{"formula": "ordered CdS0.8Te0.2", "sg": "P3m1", "xc": "r²SCAN", "formation energy [eV per atom]": -0.74}
{"formula": "Co6Zn3Si2Ge", "sg": "Cmmm", "xc": "MS2", "remark": "doubtful: it includes the strain energy of another functional's geometry", "formation energy [eV per atom]": -0.26}
{"formula": "AuAgCu", "sg": "Imm2", "xc": "GGA-PBEsol", "formation energy [eV per atom]": 0.00}
{"formula": "TaV3Pt4Al4", "sg": "P-43m", "xc": "r²SCAN", "formation energy [eV per atom]": -0.66}
{"formula": "Sn2ZnO2Cl2", "sg": "C2/m", "xc": "rVV10", "formation energy [eV per atom]": -1.43}
{"formula": "TiFe3CoAu", "sg": "R3m", "xc": "MACE-MPA-0 (machine-learned potential)", "formation energy [eV per atom]": -0.15}
{"formula": "Sr5MgS6", "sg": "C2/m", "xc": "PET-MAD-S 1.6 (machine-learned potential)", "formation energy [eV per atom]": -2.32}
{"formula": "Ba2NiCd", "sg": "R3m", "xc": "PET-OMat-S (machine-learned potential)", "formation energy [eV per atom]": -0.11}
{"formula": "Rb2NaInI4", "sg": "P2/m", "xc": "PET-MAD-S 1.6 (machine-learned potential)", "formation energy [eV per atom]": -1.46}
{"formula": "TiAlSi", "sg": "P3212", "xc": "r²SCAN", "formation energy [eV per atom]": -0.34}
{"formula": "ZrSc5Ru2Pt4", "sg": "I4/mmm", "xc": "r²SCAN", "formation energy [eV per atom]": -1.09}
{"formula": "In4AsP2Te", "sg": "Cmmm", "xc": "r²SCAN+SOC", "formation energy [eV per atom]": -0.15}
{"formula": "Fr2AsOCl4F", "sg": "I4mm", "xc": "r²SCAN+D3(BJ)", "remark": "doubtful: it includes the strain energy of another functional's geometry", "formation energy [eV per atom]": -1.65}
{"formula": "ordered Cd0.25Hg0.25Zn0.5Se", "sg": "R3m", "xc": "r²SCAN", "formation energy [eV per atom]": -0.65}
{"formula": "NiAsS", "sg": "Pmn21", "xc": "BEEF-vdW", "formation energy [eV per atom]": -0.31}
{"formula": "InRuAs", "sg": "P-62m", "xc": "TM", "formation energy [eV per atom]": 0.06}